First-principles data

When FeLiSn in No. 129 is calculated with GGA-PBEsol, the atomic volume is 16 Å^3/atom.
We ran GGA-PBEsol on Sc$_{2}$Te$_{4}$Ti$_{3}$ in No. 12 and found that its atomic volume is 23 Å^3/atom.